First-principles data

Tl3Tm2ScS6 (C2/m); r2SCAN; mean Bader charge (Tl) 0.62 e; mean Bader charge (Tm) 1.97 e; mean Bader charge (Sc) 1.89 e; mean Bader charge (S) -1.28 e
Zr-Au-In compound Zr₂AuIn (Pmmm, no. 47); r2SCAN; mean Bader charge (Zr) 1.19 e; mean Bader charge (Au) -1.62 e; mean Bader charge (In) -0.76 e
Mg-Pb-Bi compound Mg₂PbBi₂ (P3̄m1, no. 164); r²SCAN+rVV10; mean Bader charge (Mg) 1.50 e; mean Bader charge (Pb) 0.53 e; mean Bader charge (Bi) -1.77 e
α-V₄As₃; r2SCAN; mean Bader charge (V) 0.98 e; mean Bader charge (As) -1.31 e
LaRhGe (P21/c); r2SCAN; mean Bader charge (La) 1.47 e; mean Bader charge (Rh) -1.04 e; mean Bader charge (Ge) -0.44 e
V-Mo compound VMo₂ (C2/m, no. 12); r2SCAN; mean Bader charge (V) 0.68 e; mean Bader charge (Mo) -0.34 e
Sc₄AsP₂Se (P2/m, no. 10); r2SCAN; mean Bader charge (Sc) 1.69 e; mean Bader charge (As) -1.70 e; mean Bader charge (P) -1.83 e; mean Bader charge (Se) -1.40 e
Ba2Al2S5 (C2/c); r²SCAN+rVV10; mean Bader charge (Ba) 1.53 e; mean Bader charge (Al) 2.35 e; mean Bader charge (S) -1.55 e
BaCa2Mg3 (P4/mmm); r2SCAN; mean Bader charge (Ba) 0.89 e; mean Bader charge (Ca) 1.19 e; mean Bader charge (Mg) -1.09 e
calcium actinium titanium oxide Ca₃AcTi₄O₁₂ (Pm, no. 6); r²SCAN+U; mean Bader charge (Ca) 1.61 e; mean Bader charge (Ac) 2.26 e; mean Bader charge (Ti) 2.30 e; mean Bader charge (O) -1.36 e
Ta-Co compound TaCo (P6₃/mmc, no. 194); r2SCAN; mean Bader charge (Ta) 0.80 e; mean Bader charge (Co) -0.80 e
gold tin phosphide Au₄SnP₁₀ (R3m, no. 160); r2SCAN; mean Bader charge (Au) -0.20 e; mean Bader charge (Sn) 0.96 e; mean Bader charge (P) -0.01 e